Calculated properties

SrAu2AlSn in P4/nmm | SOGGA11 | atomic volume 24 Å³/atom
Ru4FeIr4 in I4/mmm | HSE06 | calculated E_gap 0.0 eV
CrPtPd6 in P4/mmm, neutral Pd vacancy (site 2 of 2), 32-atom cell | HSE06 | D(E) averaged from about 0.4 eV below to about 0.4 eV above E_F 0.662 states/eV per atom | spin polarisation near the Fermi level 55.32 % | maximum site-projected spin moment 3.698 μB
Hf6ZrC3N4 in C2/m, neutral nitrogen vacancy (next to 3 Hf and 3 Zr), 42-atom cell, from the pure elements | optB88-vdW (remark: doubtful: it includes the strain energy of another functional's geometry) | formation enthalpy 3.9 eV
Na2CN2 in C2/m | r2SCAN | calculated smallest direct gap 3.935 eV
CaTl3 in Pm-3m, neutral thallium vacancy, 32-atom cell | PBEsol (remark: doubtful) | D(E) averaged from about 0.4 eV below to about 0.4 eV above E_F 0.599 states/eV per atom
CaMg2AsSb in P3m1, neutral magnesium vacancy (4-fold site), 45-atom cell, from the pure elements | rMS-RPBEl (remark: doubtful) | formation enthalpy 2.5 eV
Zn14FeS6Se9 in P1 | HSE06 | lattice parameter a 6.857 Å | lattice parameter b 9.684 Å | cell length c 10.46 Å
Ag2CrGaF8 in Cmmm | HISS | net magnetization 0.2 μB per atom
Co5Ni2Ga in Amm2 | SOGGA11 | D(E) averaged from about 0.4 eV below to about 0.4 eV above E_F 1.184 states/eV per atom | spin polarisation near the Fermi level -50.18 % | maximum site-projected spin moment 1.592 μB
ZnInPS in Cm | HSE06 | calculated E_gap 1.7 eV
V5Ir(010) slab in Cmmm, 18.7 Å film | r2SCAN | average nearest-neighbor distance ⟨d_NN⟩ 2.522 Å | film thickness (nucleus to nucleus) 16.68 Å | shortest interatomic distance 2.481 Å
CrIr5(010) slab in Cmmm, 17.0 Å film | HSE06 (remark: doubtful: it includes the strain energy of another functional's geometry) | surface energy σ 3.2 J/m^2
Zr3CoRuSn3 in P-62c | BLYP (remark: doubtful: it includes the strain energy of another functional's geometry) | formation energy -0.3 eV per atom
Ca2W2N5 in C2/m, (001) surface, 17.1 Å film | r2SCAN | D(E) averaged from about 0.2 eV below to about 0.2 eV above E_F 0.272 states/eV per atom
Ca4AuSnN2(010) slab in Amm2, 7.0 Å film | HSE06 (remark: doubtful: it includes the strain energy of another functional's geometry) | surface energy σ 1.1 J/m^2
RuCoNi2(10-10) slab in R-3m, 5.9 Å film | optPBE-vdW | calculated E_gap 0.0 eV
Hf2Pd3In(10-10) slab in P-3m1, 12.0 Å film | SevenNet-0 (machine-learned potential) | surface energy σ 1.1 J/m^2
CuFeSe2 in P-42m, neutral argon interstitial defect, 32-atom cell, from the pure elements | PBEsol | formation enthalpy 3.2 eV
InGa3P3Sb in Pmm2, neutral Sb-on-In antisite, 32-atom cell | HSE06 | calculated largest E_g near the Fermi energy 0.678 eV | calculated E_LUMO − E_HOMO 0.678 eV
Zr4CuP in P4/mcc | optB88-vdW | D(E) averaged from about 0.4 eV below to about 0.4 eV above E_F 0.938 states/eV per atom
BeAg2SnS4(100) slab in I-4, 11.3 Å film | HISS | calculated smallest direct gap 2.924 eV
Pt2Ag3 in P4_2/m | vdW-DF3-opt1 (remark: doubtful: it includes the strain energy of another functional's geometry) | formation energy 0.0 eV per atom
BaAuGe in P-6m2, (11-20) surface, 4.4 Å film | r2SCAN+SOC | D(E) averaged from about 0.2 eV below to about 0.2 eV above E_F 1.115 states/eV per atom
BiSb3SeTe5, magnesium substituting for antimony (site 2 of 3) in a sheet, 1 in 6 | revTPSS (remark: doubtful) | work function φ 5.3 eV
Zr4V2C3N3 in P3m1, neutral N vacancy (next to 6 V), 36-atom cell, from the pure elements | PBEsol | formation enthalpy 1.0 eV
Y4ScS4 in I4/m | r2SCAN | atomic volume 22 Å³/atom
LaPdAuGe2 in P4/nmm | PBEsol | D(E) averaged from about 0.2 eV below to about 0.2 eV above E_F 0.392 states/eV per atom | G_Hill 41.69 GPa | E_VRH 111.7 GPa | elastic stiffness coefficient c11 173.8 GPa | elastic stiffness coefficient c12 67.97 GPa | elastic stiffness coefficient c13 99.74 GPa
Ba3ZrTi2O9 in P-3m1, neutral titanium vacancy, 30-atom cell | PBEsol+U | net spin magnetization integrated over the cell 4 μB | maximum site-projected spin moment 0.668 μB
Na3Ba3As2Bi, (10-10) thin film, about 7 Å thick (on the ordered crystal's own axes), with Ca for the outermost Ba | HSE06 | electron affinity (EA) 2.6 eV
MgCrFe2B4 in Pmmm, carbon substituting for boron (3-fold site), 1 in 16 | r2SCAN (remark: doubtful) | maximum site-projected spin moment 1.960 μB
Sc4Hf4Bi3As in I4mm | HSE06 (remark: doubtful: it includes the strain energy of another functional's geometry) | formation energy -0.6 eV per atom